Relaxed structures from a DFT study of a Ge vacancy near the interface of HfO2 on Ge(001)

They can include metastable forms and reference structures, such as a clean host or a free molecule. Learned potentials proposed many of the starting structures, and made any amorphous part.

A periodic cell (Ge87H4Hf37O86, charge +1, net moment 1 μB), relaxed in r2SCAN:
214
Lattice="11.3521 0 0 0 11.3521 0 -0.0988 -0.4446 27.7928" pbc="T T T"
Ge 0.349 2.41 0.506
Ge 5.885 7.901 0.521
Ge 11.127 8.731 0.509
Ge 2.654 0.038 0.637
Ge 5.154 3.192 0.649
Ge 3.337 4.956 0.567
Ge 8.173 5.485 0.565
Ge 8.804 11.265 0.708
Ge 9.837 7.002 1.715
Ge 7.094 9.762 1.726
Ge 4.226 1.354 1.938
Ge 1.481 4.096 1.896
Ge 4.198 6.848 1.925
Ge 1.329 9.872 2.014
Ge 10.092 1.379 2.098
Ge 6.95 4.055 2.064
Ge 11.324 5.592 3.168
Ge 5.686 11.209 3.214
Ge 2.808 8.38 3.289
Ge 8.503 8.405 3.267
Ge 2.801 2.685 3.425
Ge 8.515 2.728 3.396
Ge 5.65 5.579 3.46
Ge 0.024 11.248 3.535
Ge 7.087 1.243 4.727
Ge 9.948 4.223 4.726
Ge 1.38 6.957 4.696
Ge 4.263 9.826 4.696
Ge 4.224 4.126 4.809
Ge 7.101 7.039 4.769
Ge 9.88 9.796 4.788
Ge 1.442 1.322 4.895
Ge -0.002 8.39 6.147
Ge 5.687 2.702 6.157
Ge -0.003 2.793 6.194
Ge 2.81 5.568 6.166
Ge 8.536 5.633 6.171
Ge 5.684 8.448 6.169
Ge 2.881 11.225 6.209
Ge 8.478 11.229 6.194
Ge 7.098 4.179 7.548
Ge 4.295 1.31 7.619
Ge 9.912 1.345 7.558
Ge 1.437 4.177 7.634
Ge 4.235 7.022 7.551
Ge 9.948 7.029 7.623
Ge 1.418 9.804 7.581
Ge 7.081 9.841 7.645
Ge -0.018 -0.089 8.952
Ge 2.873 2.728 9.039
Ge 8.527 2.792 8.969
Ge 0.048 5.634 9.012
Ge 5.666 5.608 8.966
Ge 2.84 8.401 9.01
Ge 5.665 -0.107 9.062
Ge 8.562 8.476 9.063
Ge 1.433 1.255 10.388
Ge 7.126 1.363 10.37
Ge 4.282 4.215 10.449
Ge 9.971 4.221 10.369
Ge 7.074 7.045 10.396
Ge 1.381 7.09 10.483
Ge 4.155 9.877 10.466
Ge 10.018 9.877 10.514
Ge 0.05 2.746 11.719
Ge 8.565 0.031 11.835
Ge 5.732 2.747 11.8
Ge 8.602 5.701 11.765
Ge 5.665 8.503 11.823
Ge 2.753 5.582 11.859
Ge 0.312 8.73 12.017
Ge 2.553 11.049 11.958
Ge 4.157 1.326 13.025
Ge 7.427 4.008 13.128
Ge 4.295 6.953 13.202
Ge 10.086 7.123 13.224
Ge 7.056 10.029 13.172
Ge 10.055 1.406 13.283
Ge 1.344 4.134 13.252
O 11.093 0.26 14.161
Ge 6.065 5.604 14.233
Ge 5.488 -0.018 14.519
Ge 10.891 5.183 14.494
Ge 8.337 8.427 14.456
Ge 2.849 2.691 14.558
Ge 9.266 3.294 14.688
O 7.003 7.17 14.66
Ge 1.361 11.114 14.757
O 4.391 10.262 15.375
Ge 3.712 7.573 15.51
H 6.301 0.816 15.564
O 1.949 1.445 15.58
O 3.932 3.558 15.595
H 0.037 5.504 15.894
O 5.976 5.299 16.013
O 8.141 8.824 16.242
O 3.091 6.048 16.276
O 8.841 3.029 16.43
O 2.542 8.531 16.449
O 5.005 8.068 16.685
O 8.534 5.956 16.75
Hf 6.812 7.136 16.784
O 11.191 7.99 17.198
O 4.223 0.707 17.412
Hf 4.143 4.515 17.381
Hf 4.009 9.977 17.36
O 5.771 3.134 17.503
Hf 7.55 4.186 17.491
O 1.917 10.713 17.543
O 7.962 0.606 17.576
Hf 1.678 6.95 17.625
Hf 2.28 1.35 17.801
O 2.424 3.403 17.803
O 10.099 11.027 17.846
Hf 6.121 1.208 17.997
O 0.18 5.651 18.035
Hf 8.189 9.962 18.063
O 6.05 10.289 18.099
Hf 0.242 9.727 18.214
O 0.381 1.811 18.296
O 5.783 5.769 18.327
Hf 9.746 6.868 18.316
Hf 9.671 1.647 18.505
O 7.657 7.78 18.527
O 2.891 5.738 18.764
O 7.922 2.751 19.012
O 8.226 5.298 19.03
O 10.274 3.603 19.05
Hf 0.87 4.005 19.065
O 1.638 8.301 19.103
O 9.799 8.913 19.148
O 3.909 9.805 19.472
O 2.686 1.099 19.835
O 5.628 0.957 19.873
O 4.177 3.731 19.872
Hf 6.722 6.459 19.952
O 7.789 10.38 20.039
O 0.373 10.482 20.095
O 10.059 6.37 20.194
O 6.013 8.213 20.549
Hf 5.68 10.246 20.499
O 10.028 1.229 20.584
Hf 8.985 4.117 20.555
O 1.093 2.883 20.752
O 1.222 5.357 20.786
Hf 3.316 5.423 20.758
Hf 2.454 9.078 20.825
Hf 4.304 2.066 20.907
Hf 9.599 10.162 20.993
Hf 0.92 0.887 21.096
O 7.719 5.436 21.406
O 3.309 7.349 21.356
O 5.289 5.79 21.452
O 10.409 4.429 21.925
Hf 10.87 6.675 21.97
O 0.808 8.292 22.015
O 9.418 8.474 21.997
O 4.206 9.557 21.985
O 8.079 3.006 22.091
O 1.976 10.738 22.085
O 5.379 0.303 22.274
O 8.332 -0.004 22.435
O 3.026 1.685 22.419
Hf 5.137 7.732 22.441
O 5.24 3.034 22.547
Hf 0.911 3.964 22.506
O 2.963 4.348 22.452
O 10.836 10.99 22.463
Hf 9.432 1.607 22.773
Hf 6.65 4.447 22.835
O 6.714 9.143 22.873
O 0.258 1.949 23.005
Hf 3.608 -0.154 23.366
O 6.71 6.652 23.409
O 0.798 5.835 23.451
O 9.526 6.413 23.481
Hf 0.623 9.671 23.512
Hf 6.734 -0.299 23.797
Hf 8.334 8.135 23.775
Hf 3.667 3.189 23.936
O 2.531 9.634 24.208
O 4.549 7.445 24.344
O 9.668 3.38 24.469
O 1.629 3.605 24.538
O 10.373 8.882 24.524
O 7.279 1.504 24.639
O 4.846 4.666 24.639
O 9.823 0.939 24.723
O 7.356 4.555 24.718
O 4.973 10.493 24.716
O 2.85 1.337 24.828
O 8.069 9.904 24.932
Hf 0.802 1.643 25.041
Hf 9.298 5.329 25.14
O 0.476 -0.372 25.173
Hf 6.031 6.237 25.314
Hf 1.426 5.68 25.407
O 8.049 6.984 25.536
Hf 3.63 8.776 25.656
Hf 9.85 10.471 25.667
Hf 8.66 2.282 25.814
O 2.153 7.457 25.821
O 11.003 5.653 26.142
O 10.992 2.291 26.654
O 2.684 4.76 26.731
O 5.227 7.757 26.669
O 8.635 0.461 27.003
H 5.555 2.366 27.032
O 8.646 4.079 26.972
H 0.35 7.924 26.991
O 3.304 9.944 27.233
O 1.475 0.814 27.632
O 6.675 5.976 27.618
O 9.924 9.668 27.642

A periodic cell (Ge87H4Hf37O86, charge -1, net moment 1 μB), relaxed in r2SCAN:
214
Lattice="11.3521 0 0 0 11.3521 0 -0.0988 -0.4446 27.7928" pbc="T T T"
Ge 0.347 2.424 0.501
Ge 8.166 5.5 0.534
Ge 5.873 7.921 0.5
Ge 11.125 8.734 0.487
Ge 2.647 0.041 0.622
Ge 5.122 3.205 0.628
Ge 3.3 4.974 0.598
Ge 8.811 11.257 0.693
Ge 9.84 6.993 1.697
Ge 7.098 9.757 1.721
Ge 4.221 1.353 1.929
Ge 1.478 4.074 1.935
Ge 4.207 6.852 1.928
Ge 6.943 4.055 2.028
Ge 1.326 9.87 1.997
Ge 10.1 1.365 2.089
Ge 11.315 5.581 3.173
Ge 5.684 11.202 3.205
Ge 2.8 8.375 3.279
Ge 8.507 8.387 3.261
Ge 2.803 2.657 3.447
Ge 8.506 2.715 3.367
Ge 5.653 5.563 3.454
Ge 0.029 11.232 3.534
Ge 7.097 1.226 4.716
Ge 9.941 4.191 4.717
Ge 1.384 6.942 4.69
Ge 4.263 9.808 4.687
Ge 4.235 4.106 4.815
Ge 7.109 7.012 4.771
Ge 9.892 9.769 4.787
Ge 1.445 1.29 4.913
Ge 5.698 2.673 6.16
Ge -0.009 2.766 6.201
Ge 2.808 5.551 6.162
Ge 8.54 5.592 6.172
Ge 0.006 8.359 6.158
Ge 5.678 8.422 6.162
Ge 2.888 11.189 6.22
Ge 8.485 11.202 6.188
Ge 4.314 1.272 7.621
Ge 9.921 1.296 7.574
Ge 7.113 4.137 7.565
Ge 1.442 4.151 7.63
Ge 4.232 6.997 7.56
Ge 9.962 6.971 7.625
Ge 1.434 9.762 7.603
Ge 7.093 9.802 7.633
Ge 0.002 -0.135 8.975
Ge 2.873 2.691 9.018
Ge 8.537 2.738 8.995
Ge 0.071 5.6 9.041
Ge 5.666 5.577 8.961
Ge 8.564 8.421 9.039
Ge 2.854 8.367 9.054
Ge 5.67 11.183 9.064
Ge 1.526 1.164 10.393
Ge 7.119 1.303 10.388
Ge 4.289 4.168 10.43
Ge 10.001 4.153 10.393
Ge 7.086 6.997 10.395
Ge 1.373 7.067 10.54
Ge 10.069 9.741 10.499
Ge 4.165 9.864 10.513
Ge 0.134 2.668 11.704
Ge 8.583 -0.12 11.768
Ge 5.697 2.69 11.81
Ge 8.585 5.627 11.766
Ge 5.699 8.463 11.841
Ge 2.778 5.532 11.861
Ge 0.329 8.697 12.147
Ge 2.53 10.955 12.06
Ge 4.131 1.261 13.029
Ge 7.41 3.928 13.093
Ge 10.142 1.234 13.19
Ge 4.347 6.878 13.208
Ge 10.065 7.036 13.194
Ge 7.116 9.958 13.23
Ge 1.397 4.063 13.269
Ge 6.12 5.53 14.268
Ge 10.895 5.09 14.437
Ge 5.563 0.013 14.485
Ge 9.321 3.172 14.521
Ge 8.374 8.326 14.536
Ge 2.891 2.638 14.632
O 7.016 7.092 14.722
Ge 0.136 1.097 15.316
O 4.488 10.323 15.384
H 6.346 0.925 15.483
Ge 3.785 7.531 15.496
O 1.879 1.479 15.732
O 3.876 3.491 15.767
H -0.037 5.338 15.875
O 6.073 5.172 16.055
O 8.93 2.854 16.298
O 2.608 8.56 16.331
O 8.214 8.669 16.336
O 3.187 6.062 16.371
O 10.819 0.079 16.609
O 5.079 8.102 16.622
O 8.57 5.864 16.814
Hf 6.776 7.037 16.856
O 11.279 8.167 17.098
O 8.005 0.363 17.26
Hf 7.611 4.046 17.335
Hf 4.021 10.003 17.315
O 4.286 0.741 17.456
Hf 4.107 4.478 17.539
O 5.807 3.105 17.57
Hf 1.69 7.106 17.573
O 2.043 10.693 17.597
O 2.271 3.374 17.922
O 0.201 5.771 17.878
Hf 6.261 1.153 17.978
Hf 2.379 1.315 18.007
Hf 9.767 1.576 18.077
Hf 9.836 6.964 18.147
Hf 8.106 9.882 18.155
Hf 0.174 9.996 18.168
O 6.039 10.265 18.153
O 5.582 5.912 18.348
O 7.669 7.649 18.577
O 0.46 1.306 18.73
O 8.029 2.414 18.776
O 10.369 3.52 18.818
O 2.722 5.692 18.808
O 9.719 -0.237 18.931
O 9.828 8.849 18.996
Hf 0.877 4.268 19.131
O 7.902 4.908 19.052
O 1.612 8.377 19.051
O 3.886 9.805 19.448
O 4.222 3.785 19.835
O 5.712 0.975 19.861
O 2.84 1.127 19.956
O 10.032 6.285 19.992
Hf 6.711 6.391 19.96
O 7.654 10.219 20.125
O 0.521 10.404 20.126
Hf 9.03 3.899 20.446
O 5.962 8.178 20.531
Hf 5.616 10.243 20.493
O 1.226 3.022 20.731
O 10.1 1.7 20.842
O 1.184 5.525 20.849
Hf 3.318 5.481 20.785
Hf 2.376 9.178 20.773
Hf 4.43 2.117 20.943
Hf 9.525 10.262 20.937
Hf 0.826 1.007 20.954
O 3.305 7.402 21.293
O 7.847 5.417 21.357
O 5.301 5.786 21.466
O 10.413 4.444 21.803
Hf 10.808 6.686 21.833
O 9.406 8.485 21.868
O 8.026 3.008 22.05
O 0.791 8.302 22.01
O 4.152 9.609 21.977
O 1.932 10.87 22.084
O 5.367 0.365 22.249
O 10.794 -0.282 22.376
O 8.315 0.064 22.395
Hf 5.112 7.779 22.394
O 3.153 1.794 22.474
Hf 0.901 4.02 22.526
O 2.95 4.461 22.492
O 5.271 3.164 22.575
Hf 9.456 1.691 22.77
Hf 6.734 4.524 22.768
O 6.686 9.197 22.826
O 0.312 2.016 23.052
Hf 3.585 -0.087 23.335
O 9.491 6.442 23.398
O 6.7 6.703 23.355
Hf 0.605 9.747 23.429
O 0.677 5.853 23.459
Hf 8.329 8.181 23.687
Hf 6.725 -0.25 23.764
Hf 3.67 3.262 23.962
O 2.498 9.689 24.18
O 4.548 7.495 24.319
O 9.611 3.413 24.423
O 10.338 8.942 24.43
O 1.639 3.676 24.564
O 9.812 0.965 24.737
O 7.235 1.527 24.688
O 7.321 4.63 24.687
O 4.956 10.532 24.679
O 4.759 4.728 24.81
O 2.845 1.389 24.856
O 8.049 9.939 24.888
Hf 0.828 1.668 25.045
O 0.458 -0.346 25.146
Hf 9.274 5.388 25.078
Hf 6.011 6.288 25.28
Hf 1.373 5.72 25.4
O 8.054 7.046 25.476
Hf 3.611 8.822 25.602
Hf 9.835 10.488 25.629
Hf 8.654 2.295 25.807
O 2.144 7.49 25.774
O 10.941 5.722 26.131
O 10.995 2.335 26.657
O 5.205 7.791 26.658
O 2.523 4.825 26.828
O 8.624 4.104 26.936
O 8.628 0.469 27.007
H 5.513 2.363 27.014
H 0.366 7.937 26.975
O 3.301 9.964 27.211
O 1.469 0.825 27.626
O 6.687 6.019 27.593
O 9.916 9.66 27.61

A periodic cell (Ge87H4Hf37O86, charge -2), relaxed in r2SCAN:
214
Lattice="11.3521 0 0 0 11.3521 0 -0.0988 -0.4446 27.7928" pbc="T T T"
Ge 0.338 2.448 0.483
Ge 8.158 5.505 0.535
Ge 5.874 7.935 0.506
Ge 11.102 8.751 0.495
Ge 2.652 0.067 0.608
Ge 5.105 3.225 0.664
Ge 3.296 4.991 0.657
Ge 8.793 11.28 0.697
Ge 9.812 7.014 1.707
Ge 7.074 9.785 1.73
Ge 4.196 6.891 1.943
Ge 4.192 1.375 1.953
Ge 1.443 4.094 1.95
Ge 6.926 4.086 2.045
Ge 1.31 9.905 1.985
Ge 10.083 1.4 2.085
Ge 11.278 5.606 3.188
Ge 5.653 11.224 3.224
Ge 2.773 8.413 3.287
Ge 8.475 8.414 3.27
Ge 8.482 2.748 3.377
Ge 2.761 2.675 3.463
Ge 5.631 5.597 3.469
Ge 0.006 11.26 3.53
Ge 7.055 1.27 4.724
Ge 9.894 4.232 4.74
Ge 1.341 6.982 4.693
Ge 4.221 9.845 4.71
Ge 4.19 4.142 4.814
Ge 7.07 7.053 4.788
Ge 9.855 9.808 4.785
Ge 1.4 1.318 4.935
Ge 5.64 2.714 6.172
Ge 11.287 2.797 6.215
Ge 2.757 5.582 6.159
Ge 8.487 5.638 6.202
Ge 11.308 8.399 6.165
Ge 5.632 8.457 6.181
Ge 8.444 11.247 6.184
Ge 2.843 11.226 6.252
Ge 9.857 1.338 7.594
Ge 1.379 4.193 7.632
Ge 7.04 4.181 7.581
Ge 4.17 7.025 7.561
Ge 1.371 9.801 7.62
Ge 7.042 9.867 7.63
Ge 4.254 1.328 7.657
Ge 9.902 7.036 7.651
Ge 11.287 -0.091 8.998
Ge 2.774 2.735 9.05
Ge 8.46 2.784 9.008
Ge 0.003 5.637 9.042
Ge 5.578 5.608 8.984
Ge 5.637 -0.106 9.079
Ge 2.786 8.388 9.051
Ge 8.507 8.516 9.058
Ge 1.409 1.224 10.45
Ge 7.068 1.361 10.444
Ge 9.922 4.202 10.393
Ge 7.006 7.075 10.356
Ge 4.179 4.201 10.466
Ge 1.296 7.1 10.546
Ge 4.093 9.916 10.468
Ge 10.003 9.832 10.564
Ge 8.496 5.712 11.705
Ge -0.024 2.703 11.774
Ge 5.591 2.733 11.84
Ge 5.611 8.531 11.799
Ge 8.59 0.036 11.883
Ge 2.644 5.554 11.91
Ge 2.459 10.961 12.029
Ge 0.269 8.721 12.165
Ge 7.344 4.008 13.002
Ge 4.011 1.261 13.054
Ge 4.23 6.967 13.175
Ge 10.002 7.031 13.181
Ge 7.038 10.036 13.161
Ge 1.195 4.116 13.329
Ge 9.912 1.537 13.437
Ge 6.018 5.608 14.137
Ge 8.318 8.407 14.415
Ge 5.459 -0.025 14.495
Ge 10.612 5.05 14.512
Ge 2.645 2.578 14.608
O 6.935 7.183 14.602
Ge 8.822 3.298 14.874
O 4.484 10.18 15.388
H 6.272 0.85 15.515
Ge 11.275 0.837 15.47
Ge 3.711 7.545 15.495
O 1.682 1.435 15.746
O 3.744 3.428 15.658
H 11.208 5.492 15.842
O 5.915 5.281 15.924
O 8.116 8.77 16.214
O 3.101 6.01 16.278
O 11.098 10.67 16.314
O 2.535 8.515 16.394
O 10.475 2.003 16.561
O 8.503 5.92 16.694
Hf 6.803 7.12 16.705
O 4.976 7.993 16.736
O 11.241 7.903 17.128
O 8.069 0.42 17.348
O 4.302 0.67 17.399
O 5.704 3.078 17.448
Hf 7.41 4.221 17.407
Hf 4.073 4.433 17.357
Hf 4.029 9.933 17.356
Hf 1.676 6.952 17.584
O 2.101 10.625 17.711
Hf 6.267 1.151 17.894
O 2.377 3.311 17.905
Hf 2.402 1.244 17.954
O 0.207 5.61 18.02
Hf 0.218 9.75 18.073
Hf 8.173 9.866 18.102
O 6.094 10.263 18.137
Hf 9.795 6.784 18.247
O 5.851 5.645 18.261
Hf 9.815 1.604 18.363
O 7.628 7.716 18.482
O 7.996 2.642 18.557
O 0.569 1.346 18.818
O 2.833 5.627 18.781
O 9.891 10.966 18.767
O 8.253 5.196 18.967
O 1.666 8.265 19.045
O 9.842 8.702 19.008
O 10.435 3.505 19.081
Hf 0.994 4.114 19.173
O 3.97 9.768 19.469
O 5.807 0.99 19.809
O 2.929 1.09 19.938
O 4.277 3.747 19.918
Hf 6.758 6.438 19.895
O 7.772 10.243 20.091
O 0.547 10.312 20.112
O 10.123 6.227 20.169
Hf 9.166 4.184 20.531
O 6.013 8.181 20.495
Hf 5.721 10.25 20.472
Hf 2.434 9.141 20.747
O 10.132 1.381 20.757
O 1.288 2.937 20.827
Hf 3.388 5.431 20.788
Hf 0.923 0.911 20.928
Hf 4.492 2.07 20.939
O 1.276 5.431 20.863
Hf 9.669 10.269 20.869
O 7.843 5.532 21.339
O 3.372 7.376 21.264
O 5.365 5.791 21.428
Hf 10.951 6.701 21.943
O 9.525 8.516 21.911
O 8.141 3.082 21.986
O 10.505 4.411 21.966
O 4.208 9.588 21.981
O 0.91 8.283 22.068
O 2.006 10.824 22.067
O 5.438 0.339 22.207
O 10.869 -0.318 22.411
O 8.356 0.097 22.411
Hf 5.163 7.774 22.38
O 3.232 1.766 22.501
O 3.049 4.449 22.537
O 5.357 3.148 22.602
Hf 1.013 3.976 22.577
Hf 9.538 1.682 22.731
Hf 6.784 4.532 22.747
O 6.752 9.19 22.776
O 0.348 1.992 23.12
Hf 3.65 -0.117 23.314
O 9.558 6.434 23.425
O 6.738 6.7 23.36
O 0.805 5.853 23.486
Hf 0.644 9.74 23.463
Hf 6.786 -0.25 23.747
Hf 8.387 8.177 23.667
Hf 3.773 3.24 23.992
O 2.525 9.74 24.231
O 4.584 7.505 24.305
O 9.585 3.397 24.426
O 10.387 8.932 24.476
O 1.728 3.663 24.603
O 9.7 0.934 24.695
O 7.116 1.533 24.734
O 7.334 4.622 24.671
O 5.011 10.497 24.656
O 2.937 1.381 24.892
O 4.782 4.733 24.874
O 8.068 9.907 24.878
Hf 0.943 1.666 25.096
Hf 9.3 5.368 25.102
O 0.447 -0.309 25.158
Hf 6.042 6.297 25.282
Hf 1.439 5.723 25.436
O 8.089 7.026 25.48
Hf 3.663 8.839 25.607
Hf 9.836 10.501 25.629
Hf 8.593 2.287 25.772
O 2.199 7.5 25.797
O 10.985 5.701 26.122
O 11.01 2.335 26.63
O 5.242 7.812 26.654
O 8.619 4.104 26.938
O 2.54 4.83 26.879
O 8.614 0.477 27.002
H 5.475 2.391 27.042
H 0.327 7.937 26.98
O 3.337 9.988 27.216
O 1.497 0.873 27.598
O 6.681 6.027 27.597
O 9.9 9.681 27.62

A periodic cell (Ge87H4Hf37O86, charge -3, net moment 1 μB), relaxed in r2SCAN:
214
Lattice="11.3521 0 0 0 11.3521 0 -0.0988 -0.4446 27.7928" pbc="T T T"
Ge 0.352 2.468 0.497
Ge 8.096 5.474 0.461
Ge 6.029 7.835 0.451
Ge 11.081 8.751 0.508
Ge 2.64 0.068 0.608
Ge 3.305 5.037 0.615
Ge 5.092 3.247 0.66
Ge 8.775 11.298 0.716
Ge 9.726 7.029 1.664
Ge 6.985 9.841 1.688
Ge 1.456 4.145 1.925
Ge 4.24 6.95 1.885
Ge 4.18 1.401 1.952
Ge 6.925 4.088 2.048
Ge 1.306 9.906 1.991
Ge 10.094 1.414 2.081
Ge 11.272 5.653 3.148
Ge 5.688 -0.027 3.241
Ge 8.428 8.47 3.22
Ge 2.8 8.425 3.268
Ge 2.76 2.719 3.447
Ge 8.501 2.762 3.385
Ge 5.626 5.628 3.442
Ge 0.014 11.281 3.53
Ge 9.928 4.259 4.72
Ge 1.357 7.008 4.679
Ge 4.254 9.887 4.679
Ge 7.071 1.321 4.774
Ge 4.214 4.167 4.809
Ge 7.084 7.075 4.764
Ge 9.852 9.818 4.763
Ge 1.419 1.344 4.923
Ge 8.469 -0.093 6.195
Ge 5.681 2.772 6.194
Ge 11.316 2.824 6.212
Ge 2.784 5.613 6.152
Ge 8.521 5.663 6.179
Ge -0.022 8.427 6.152
Ge 5.654 8.485 6.162
Ge 2.878 11.249 6.23
Ge 4.307 1.336 7.635
Ge 9.895 1.353 7.59
Ge 1.427 4.213 7.629
Ge 7.093 4.221 7.595
Ge 9.944 7.046 7.637
Ge 4.209 7.052 7.56
Ge 1.411 9.825 7.606
Ge 7.078 9.856 7.64
Ge -0.018 -0.074 8.989
Ge 2.855 2.754 9.022
Ge 8.504 2.794 9.017
Ge 0.05 5.657 9.043
Ge 5.645 5.653 8.989
Ge 5.676 -0.104 9.078
Ge 2.834 8.421 9.055
Ge 8.552 8.496 9.071
Ge 1.497 1.245 10.394
Ge 7.12 1.341 10.443
Ge 4.273 4.219 10.446
Ge 9.998 4.195 10.398
Ge 7.07 7.061 10.42
Ge 1.354 7.123 10.549
Ge 10.034 9.841 10.542
Ge 4.16 9.917 10.507
Ge 0.074 2.68 11.738
Ge 5.652 2.719 11.843
Ge 8.567 5.661 11.765
Ge 8.655 0.041 11.886
Ge 2.756 5.575 11.873
Ge 5.701 8.539 11.865
Ge 2.499 10.999 12.023
Ge 0.312 8.76 12.154
Ge 4.053 1.294 13.068
Ge 7.421 3.932 13.092
Ge 4.353 6.91 13.203
Ge 10.047 7.076 13.186
Ge 7.133 10.038 13.249
Ge 1.368 4.1 13.265
Ge 10.333 1.178 13.372
Ge 6.13 5.542 14.252
Ge 10.86 5.122 14.423
Ge 5.521 0.041 14.492
Ge 9.354 3.142 14.476
Ge 8.357 8.355 14.544
Ge 2.745 2.617 14.692
O 7.011 7.106 14.732
Ge 0.673 -0.058 15.183
O 4.471 10.322 15.395
H 6.261 0.975 15.51
Ge 3.792 7.517 15.504
O 1.681 1.551 15.774
O 3.795 3.429 15.823
H 11.292 5.397 15.853
O 6.066 5.158 16.038
O 8.998 2.842 16.273
O 2.614 8.542 16.346
O 3.188 6.048 16.377
O 8.222 8.635 16.362
O 10.81 0.009 16.622
O 5.082 8.095 16.636
O 8.564 5.834 16.825
Hf 6.767 7.007 16.863
O 11.278 8.165 17.095
O 7.975 0.311 17.195
Hf 7.637 4.001 17.313
Hf 4.005 9.995 17.324
O 4.252 0.733 17.462
O 5.816 3.089 17.546
Hf 4.088 4.455 17.545
Hf 1.684 7.102 17.579
O 2.014 10.68 17.56
Hf 6.252 1.133 17.947
Hf 2.317 1.329 17.925
Hf 9.8 1.521 17.939
O 0.189 5.767 17.87
O 2.221 3.386 17.957
Hf 9.829 6.973 18.121
Hf 8.089 9.873 18.152
Hf 0.125 10.005 18.182
O 6.019 10.248 18.161
O 5.578 5.89 18.349
O 7.667 7.61 18.585
O 0.434 1.248 18.73
O 8.043 2.343 18.708
O 10.36 3.467 18.796
O 2.717 5.697 18.813
O 9.663 -0.217 18.94
O 9.808 8.858 18.975
Hf 0.83 4.275 19.145
O 7.881 4.829 19.056
O 1.598 8.364 19.064
O 3.863 9.788 19.451
O 5.704 0.955 19.84
O 4.212 3.767 19.801
O 2.801 1.122 19.911
Hf 6.717 6.346 19.959
O 10.03 6.321 19.969
O 7.641 10.184 20.132
O 0.459 10.386 20.15
Hf 9.007 3.791 20.436
O 5.956 8.141 20.526
Hf 5.61 10.213 20.485
O 1.209 3.011 20.728
Hf 3.309 5.458 20.775
Hf 2.365 9.142 20.784
Hf 0.831 0.992 20.947
O 10.108 1.689 20.886
Hf 4.395 2.083 20.888
O 1.171 5.525 20.853
Hf 9.523 10.264 20.941
O 3.298 7.373 21.3
O 7.838 5.344 21.35
O 5.291 5.751 21.461
O 10.401 4.425 21.75
Hf 10.798 6.671 21.812
O 9.407 8.476 21.868
O 0.789 8.275 22.024
O 4.152 9.571 21.976
O 8.013 2.948 22.059
O 1.929 10.834 22.075
O 5.371 0.321 22.232
O 10.789 -0.307 22.409
O 8.317 0.03 22.393
O 3.143 1.744 22.442
Hf 5.118 7.744 22.396
O 5.257 3.114 22.519
Hf 0.876 3.997 22.529
O 2.925 4.413 22.462
Hf 9.46 1.657 22.797
Hf 6.713 4.476 22.768
O 6.687 9.165 22.832
O 0.326 1.99 23.064
Hf 3.589 -0.126 23.322
O 6.713 6.672 23.34
O 9.492 6.42 23.382
Hf 0.605 9.722 23.446
O 0.664 5.82 23.462
Hf 8.332 8.155 23.688
Hf 6.728 -0.277 23.753
Hf 3.664 3.214 23.919
O 2.509 9.657 24.182
O 4.535 7.459 24.308
O 9.641 3.388 24.4
O 10.339 8.916 24.448
O 1.652 3.652 24.563
O 7.264 1.504 24.654
O 7.354 4.584 24.671
O 4.795 4.68 24.701
O 4.964 10.51 24.674
O 9.839 0.942 24.755
O 2.857 1.358 24.833
O 8.051 9.92 24.89
Hf 0.838 1.639 25.06
Hf 9.293 5.36 25.061
O 0.466 -0.379 25.168
Hf 6.011 6.238 25.271
Hf 1.386 5.702 25.401
O 8.066 7.01 25.47
Hf 3.633 8.796 25.619
Hf 9.832 10.467 25.647
Hf 8.667 2.281 25.802
O 2.155 7.472 25.783
O 10.954 5.7 26.128
O 11 2.346 26.643
O 5.248 7.772 26.639
O 2.565 4.821 26.809
O 8.678 4.058 26.93
O 8.619 0.487 27.001
H 5.48 2.408 27.043
H 0.323 7.953 26.994
O 3.276 9.991 27.181
O 6.551 5.761 27.389
O 1.479 0.871 27.604
O 9.891 9.692 27.629
